Simulation summary

formula, space group, method, remark, D(E) averaged from about 0.2 eV below to about 0.2 eV above E_F [states/eV per atom], spin polarisation in the vicinity of the Fermi level [%], Hill-averaged shear modulus G_H [GPa], E_Hill [GPa], elastic tensor component C11 [GPa], elastic tensor component C12 [GPa]
Eu₂InBi₅ intermetallic, I4/mmm, HSE06, not the ground state, 0.503, 0.21, 15.10, 40.70, 73.35, 24.70